HSE06 gives the B-vacancy pair (B_N–V_N) in h-boron nitride (at the measured lattice, charge 0, spin 1/2, about Cs symmetry, nucleus: B with 3 B at 1.58 to 1.63 Å, part of the defect and with the most spin) (remark: in a test radical the isotropic part was over 25% off the all-electron value) an isotropic component of the boron-11 hyperfine interaction of 0.77 MHz and a ¹¹B anisotropic hyperfine constant b (A∥ = a + 2b) of 21.2 MHz.